Sr2Hf2(O2)F10 (C2/m); r²SCAN+rVV10; density 6.00 g/cm³; energy above competing phases 89 meV/atom; cohesive energy 5.84 eV/atom
Y2TeS2 (Immm); HSE06; calculated band gap 2.57 eV
Cu4MgNb2Te8 (C2); r2SCAN; formation energy -0.41 eV/atom
Ga2Ge2TeSe (R3m); r²SCAN+D4; bulk modulus 34 GPa
chalcopyrite ZnGeAs2, temperature: 300; r2SCAN; lattice thermal conductivity along c at 300 K by the Boltzmann equation in r2SCAN 20.13 W/(m K) [observed: thermal conductivity = 0.114 W/(cm K) (chalcopyrite)]
KFeS2 (C2/c); r2SCAN; formation energy -1.04 eV/atom
ZrNb9 (P4/m); r2SCAN; shear modulus 14 GPa; Young's modulus 42 GPa
NaLi2Ti4O8 (P-4m2); r2SCAN; volume 9.6 Å³/atom